Compound  Space group  Case  Theory  Remark  Result
NH2/NH-terminated β-Si3N4(0001) with 6.0 NH2 nm⁻² and 6.0 NH nm⁻²  -  Si atom (in Cl3Si; bonded to 3 Cl, and to N of the surface) of the adsorbed product of the step N-H* + SiCl4 → N-SiCl3* + HCl, coverage 0.67 per nm²  r2SCAN on r2SCAN+rVV10 geometries  the product may have lower forms  ground-state QTAIM charge of Si 2.96 e; Bader charge of Si with the core hole (hole charge included) 2.56 e; Bader electrons gained by the adsorbate upon core-hole creation (overestimates the charge transfer) 0.38
reaction Ni(tmeda)Cl2(g) + 2 Al(C2H5)3(g) → Ni(s) + 2 Al(C2H5)2Cl(g) + tmeda(g) + C2H4(g) + C2H6(g)  -  tmeda: tetramethylethylenediamine  RPBE//rev-vdW-DF2  this method missed its lab check, putting depositions too far uphill  E_elec(products) − E_elec(reactants) -2.07 eV; Gibbs free energy of reaction at 200 °C and 1 bar partial pressure of each gas -3.73 eV; Gibbs free energy of reaction at 300 °C and 1 bar partial pressure of each gas -4.04 eV; Gibbs free energy of reaction at 400 °C and 1 bar partial pressure of each gas -4.35 eV
an isolated pair of neutral Ga and Sb atoms  -  lowest electronic state found, relative to the separate atoms  scalar-relativistic CCSD(T)  not checked against measurements  energy relative to the separated atoms at R = 1.4 Å 27.59 eV; energy relative to the separated atoms at R = 1.5 Å 17.60 eV; energy relative to the separated atoms at R = 1.6 Å 10.99 eV; energy relative to the separated atoms at R = 1.8 Å 3.657 eV; energy relative to the separated atoms at R = 2 Å 0.526 eV; energy relative to the separated atoms at R = 2.2 Å -0.781 eV
free-standing TiO2(110) thin film (rutile, P42/mnm, 4 cation layers)  -  2×1 cell, with 2 × (O replaced by 2 F) on each face per 38 Å² cell  r2SCAN+rVV10  not checked against measurements  average nearest-neighbour bond length in cation plane 1 counted inwards from the surface (mean of upper and lower faces) 1.925 Å; average nearest-neighbour bond length in cation plane 2 counted inwards from the surface (mean of upper and lower faces) 1.948 Å
gas-phase dissociative electron attachment e⁻ + Zn(allyl)Me → Zn(allyl)⁻ + CH3  -  -  CCSD(T)//ωB97X-D3(BJ)  not checked against measurements  thermochemical onset at 0 K 1.93 eV
gaseous Sn(SiCl3)Cl3  -  name: trichloro(trichlorosilyl)tin  r2SCAN-D4//ωB97X-D3(BJ)  not checked against measurements  vertical IE 10.08 eV; adiabatic IE 9.59 eV; vertical electron affinity EA_v 0.98 eV; adiabatic electron affinity EA_ad 2.48 eV; vertical electron detachment energy of the anion 3.57 eV
*RuOF → *RuO + *F on Ru(0001) predosed with oxygen to 7.9 atoms nm⁻²  -  1.02 nm² cell  harmonic transition-state theory on optB88-vdW//rev-vdW-DF2  the same calculation in rev-vdW-DF2 missed its lab check on clean surfaces' barriers; the barrier may be too high, as the path starts above the reactants' lowest state  log₁₀ of the forward rate constant kf (s⁻¹) at 200 °C 0.0; log₁₀ of the forward rate constant kf (s⁻¹) at 300 °C 2.3; log₁₀ of the forward rate constant kf (s⁻¹) at 400 °C 3.9; log10 of the site-normalized backward rate constant in s⁻¹ at unit coverages, 300 °C 10.2
gas-phase dissociative electron attachment e⁻ + WCp2H2 → WCpH2 + Cp⁻  -  -  B2GP-PLYP-D3(BJ)//ωB97X-D3(BJ)  not checked against measurements; a ground state's spin is unsure  thermochemical onset at 0 K 4.08 eV
elemental rhodium (Rh)  Fm-3m, no. 225  (1 0 0) facet, unreconstructed  RPBE on rescaled PBEsol geometries  not checked against measurements  surface energy 2.15 J/m^2
OH-terminated α-quartz SiO2(0001) (9.7 geminal OH per nm²) after uptake of 2.8 HF per nm²  -  removal of one surface atom as SiF4(g), 1.44 nm² cell  RPBE//r2SCAN+rVV10  not checked against measurements; an upper bound  lowest removal energy found among the sites, with any ligands supplied by the surface 11.67 eV
product complex for the gas-phase silylation reaction Al(CH3)2Cl + Si2H6 → Al(SiH3)(CH3)2 + SiH3Cl  -  singlet  PBE0-D3(BJ)//ωB97X-D3(BJ)  not checked against measurements  enthalpy relative to the separated reactants at 298 K 50.7 kJ/mol
rutile tin(IV) oxide  -  nitrogen interstitial (N_i), with the pure elements as reservoirs  HSE06  a lower state may be missing; not checked against measurements  defect formation energy E^f for a mid-gap Fermi level 4.87 eV; stable charge state q at midgap EF 2 e; E_f(q = +3, EF = E_VBM) 0.95 eV; E_f(q = +2, EF = E_VBM) 2.01 eV; E_f(q = +1, EF = E_VBM) 3.63 eV; E_f(q = 0, EF = E_VBM) 5.40 eV
bare (110) face of RuAl  -  C atom (in CH3Zn; bonded to 3 H and Zn) of reacted ZnMe2 (split into CH3Zn (on Ru) and CH3 (on Al and Ru)), coverage 1.00 per nm²  r2SCAN+rVV10  other products may be lower  interatomic distance between bonded C and H atoms 1.09 Å; interatomic distance between bonded C and Zn atoms 1.94 Å; vertical position with respect to the top non-H surface atom prior to adsorption 4.0 Å
loss of one H atom from adsorbed CH3CH(CH3)NC(CH3)NC(CH2)CH2 to the Cu(111) surface, leaving CH3C(CH3)NC(CH3)NC(CH2)CH2* and H*  -  -  RPBE//rev-vdW-DF2  -  ETS − EIS, with the adsorbed reactant as initial state 1.29 eV
isolated system of one neutral lithium atom and one neutral rhenium atom  -  lowest electronic state found, relative to the separate atoms  scalar-relativistic Hartree-Fock  not checked against measurements  energy relative to the separated atoms at R = 0.125 Å 9390.0 eV; energy relative to the separated atoms at R = 0.15 Å 6688.3 eV; energy relative to the separated atoms at R = 0.2 Å 3692.2 eV; energy relative to the separated atoms at R = 0.25 Å 2241.7 eV; energy relative to the separated atoms at R = 0.3 Å 1465.9 eV; energy relative to the separated atoms at R = 0.35 Å 1004.8 eV
clean m-HfO2(-111)  -  one impact of a neutral 35 eV Ar atom, incident along the normal, aimed at a point 0.1 Å from the middle of the widest gap between the top atoms, on a line that passes 0.30 Å from O 2.0 Å below the top and 1.78 Å from Hf 1.5 Å below the top, slab at 0 K, depths below the host's highest atom, negative above it  r2SCAN molecular dynamics  one trajectory, not a mean  projectile depth at 28.9 fs 0.78 Å; projectile depth at 39.9 fs 1.27 Å; projectile depth at 83.1 fs 0.35 Å; projectile depth at 115.8 fs -0.93 Å; projectile depth at 130.3 fs -1.56 Å; projectile depth at 158.8 fs -2.83 Å
In-Ga-Zn oxide (amorphous, 1:1:4 metal atomic ratio)  -  In atom (neighbours O at 2.10, 2.13, 2.13, 2.17 and 2.19 Å; nearest metal Ga at 2.98 Å; 2.29 Å from the defect) at an O vacancy (charge +2; the missing O was bonded to 1 In, 1 Ga and 1 Zn; nearest metals In at 2.3 Å, Zn at 2.5 Å, Ga at 2.7 Å, In at 3.4 Å and In at 3.5 Å)  HSE06 on r2SCAN geometries  such values missed their lab check, which had only other elements; a learned potential made the glass  ¹¹⁵In C_Q 329 MHz; quadrupolar asymmetry 0.12
isolated niobium atom on a free-standing hexagonal BN monolayer with a single boron vacancy  -  -  rev-vdW-DF2 on r2SCAN+rVV10 geometries  the same calculation in r2SCAN+rVV10 missed its lab check  E_bind at the most favourable binding site, free-atom reference, positive when bound 11.16 eV; saddle-point energy for permeation relative to the free atom -9.84 eV; energy relative to an adatom on the pristine sheet at its deepest site -10.12 eV; transition-state energy of through-layer migration, adatom on the pristine layer as reference -8.81 eV
SiHSiH* → 2 SiH* on Mo(321)  -  -  rev-vdW-DF2  this method missed its lab check  ETS − EIS, with the adsorbed reactant as initial state 0.44 eV
columbium carbide (NbC)  Fm-3m, no. 225  niobium vacancy migration, self-diffusion, rich limits set by the pure elements or spontaneous vacancies, ignoring other compounds  optB86b-vdW on r2SCAN geometries  the same calculation in r2SCAN missed its lab check; diffusion in real samples may be far faster  activation energy of diffusion with equilibrium vacancies, Nb-rich 8.62 eV; activation energy of diffusion with equilibrium vacancies, C-rich 8.49 eV
the reaction Co(CO)* → Co* + CO* on Si-terminated CoSi2(111) precovered with 16.1 Si per nm²  -  1.12 nm² cell  harmonic transition-state theory on r2SCAN+rVV10//rev-vdW-DF2  the same calculation in rev-vdW-DF2 missed its lab check on clean surfaces' barriers; the saddle has no imaginary mode on a rigid slab  log₁₀ of the forward rate constant kf (s⁻¹) at 200 °C -7.1; log₁₀ of the forward rate constant kf (s⁻¹) at 300 °C -3.6; log₁₀ of the forward rate constant kf (s⁻¹) at 400 °C -1.2; log10 of the site-normalized backward rate constant in s⁻¹ at unit coverages, 300 °C 12.1
a-Al2O3 (7.2 OH/nm²)  -  reaction O-H* + MoF6 → O-MoF5* + HF at a full inhibitor layer of bis(dimethylamino)dimethylsilane (bound by SiMe2(NMe2)2 + H* → SiC4H12N* + C2H7N; 1.8 per nm²), less one molecule per cell,, 1.11 nm² cell  optB88-vdW//r2SCAN+rVV10  not checked against measurements; one patch of a glass that a learned potential made; the slab has a lower form  energy of the transition state with respect to the separated reactants -0.61 eV; surface reaction barrier starting from the adsorbed state 0.49 eV; shift of the transition-state energy by the inhibitor, inhibited less uninhibited surface, each at its best site 0.32 eV; final-state energy with products adsorbed, relative to reactants at infinite separation -1.73 eV; overall energy change of reaction from isolated reactants to isolated products -1.22 eV
MFM capacitor at 0 V (ferroelectric: tetragonal P4mm PbZr0.5Ti0.5O3 (001), both electrodes: Cu (001))  -  17 cation planes thick, ending in PbO, ordered alloy, fcc Cu strained to fit the film, single domain, planes counted from the interface that the polarization points away from  r2SCAN+rVV10  not checked against measurements; an interface reacted  mean QTAIM charge of the cations in cation plane 1 1.28 e; mean QTAIM charge of the cations in cation plane 2 2.44 e; mean QTAIM charge of the cations in cation plane 3 1.39 e; mean QTAIM charge of the cations in cation plane 4 2.46 e; mean QTAIM charge of the cations in cation plane 5 1.40 e; mean QTAIM charge of the cations in cation plane 6 2.46 e
reaction Cu(dmap)* → Cu(CH3N(CH3)CH2C(CH3)O)* + H* on Al-terminated θ-CuAl2(001)  -  dmap: 1-dimethylamino-2-propoxide  harmonic transition-state theory on RPBE//rev-vdW-DF2  the barrier may be too low, as DFT didn't follow the whole path  log₁₀ of the forward rate constant kf (s⁻¹) at 200 °C -0.6; log₁₀ of the forward rate constant kf (s⁻¹) at 300 °C 1.9; log₁₀ of the forward rate constant kf (s⁻¹) at 400 °C 3.7; log10 of the site-normalized backward rate constant in s⁻¹ at unit coverages, 300 °C 6.0
silicon (100) surface in the 2×1 reconstruction with one hydrogen atom bonded to each dimer atom  -  surface Si atom (bonded to Si, and to 2 F and N of the adsorbate; 1.2 Å above the adsorbate-free surface's top heavy atom) beside reacted NF3 (split into FN (on Si) and 2 × F (on Si)), coverage 0.85 per nm²  r2SCAN on r2SCAN+rVV10 geometries  other products may be lower  ground-state QTAIM charge of Si 2.26 e; Bader charge of Si with the core hole (hole charge included) 2.08 e
one Cs atom on free-standing pristine monolayer 1H-MoSe2  -  -  HSE06+rVV10 on r2SCAN+rVV10 geometries  not checked against measurements  permeation barrier across the sheet, referenced to the landing site 9.96 eV
SiH3Cl/MoSi2(110) (tetragonal phase, Mo/Si-terminated)  -  -  detailed balance with unit sticking on optB88-vdW//rev-vdW-DF2  the same calculation in rev-vdW-DF2 missed its lab check on binding energies  base-10 logarithm of the desorption rate constant in s⁻¹ at 200 °C 0.6; base-10 logarithm of the desorption rate constant in s⁻¹ at 300 °C 3.3; base-10 logarithm of the desorption rate constant in s⁻¹ at 400 °C 5.2
tetragonal (P42/nmc) Hf0.5Zr0.5O2 with Dy on 6.25% of the cation sites and compensating vacancies on 1.56% of the O sites  -  stress-free, one quasi-random Hf15Zr15Dy2O63 cell  LDA  not checked against measurements  ε∞ (mean) 5.35
interstitial H in amorphous In-Ga oxide (In:Ga = 1:1)  -  mean over O sites bonded to 2 In + 2 Ga  r2SCAN  a learned potential made the glass; not checked against measurements  ΔE relative to the O-site average, q = +1 0.18 eV
a shorted capacitor of polar (Pca21) Hf0.5Zr0.5O2 (001) between Nb(110) electrodes  -  8 cation planes thick, ordered alloy, bcc Nb strained to fit the film, abrupt single-domain model, polarization counted from cubic fluorite, planes counted from the interface that the polarization points away from  r2SCAN+rVV10  not checked against measurements  mean QTAIM charge of the cations in cation plane 7 2.66 e; mean QTAIM charge of the cations in cation plane 8 2.16 e
MgCu2  Fd-3m  r2SCAN structure  PBEsol + Boltzmann transport with a constant mean free path  the same calculation in r2SCAN missed its lab check  low-field ordinary Hall constant at 295 K (positive if hole-like) -2.02 ×10⁻¹⁰ m³/C
In-Ga-Zn oxide (amorphous, 1:3:6 metal atomic ratio)  -  Zn atom (with a share of the trapped electrons; neighbours O at 1.93, 2.05 and 2.06 Å; nearest metal Zn at 2.50 Å; 3.02 Å from the defect) at interstitial H (charge -1; as a hydroxyl; nearest metals Ga at 2.3 Å, Zn at 2.4 Å, Zn at 2.5 Å, Zn at 2.6 Å and Zn at 2.6 Å)  HSE06 on r2SCAN geometries  such values missed their lab check; a learned potential made the glass; metals trap two of the electrons, and in HSE06 such forms are almost never as stable as charge +1; includes a lasting rearrangement of the glass  ⁶⁷Zn C_Q 14.4 MHz; quadrupolar asymmetry 0.44